Calculated properties

1. Fe5PtPdNi3 (space group Amm2): SOGGA density of states within about 0.2 eV of the Fermi level 0.621 states/eV per atom, spin polarisation near the Fermi level -42.17 %, largest spin moment on one atom 2.783 μB
2. Co2Ni3Al2(001) (space group #12), 11.2 Å thick film: WC density of states within about 0.2 eV of the Fermi level 1.135 states/eV per atom, spin polarisation near the Fermi level -54.20 %, largest spin moment on one atom 1.673 μB
3. TiMo3S6Se2 (space group #25), neutral S-on-Se antisite defect (SSe), 24-atom supercell, elemental reference states: rVV10 defect formation energy -0.54 eV
4. SnGe3 (space group #122), neutral Ge vacancy defect (VGe) (next to 2 Ge and 2 Sn), Ge-rich environment, 32 atoms per supercell: hybrid DFT (HSE06) (remark: doubtful: it includes the strain energy of another functional's geometry) defect formation energy 2.47 eV